DFT results

SOGGA11 run on NiBa4SbO8 [#65], neutral point defect V_O (next to 1 Sb), cell size N_atoms = 28 (remark: doubtful) finished: calculated widest gap near the Fermi level = 1.468 eV